| Formula | System | Theory | Remark | Infrared intensity (per cell, field normal to the surface) [km/mol] |
|---|---|---|---|---|
| α-cristobalite SiO₂(101) slab bearing 4.9 single silanols (≡Si-OH) per square nanometer of surface | band of the Si-O stretch of O bonded to Hf and Si (one mode per cell) at the reacting site after the step Hf-O-H* + InMe3 → Hf-O-InMe2* + CH4 (earlier: HfCl4 binds at O-H and loses Cl as HCl, then H2O replaces the grafted group's Cl with OH, releasing HCl (three times)), supercell cross-section 1.6 nm² | PBEsol | not checked against measurements; noisy force constants; the product may have lower forms | 290 |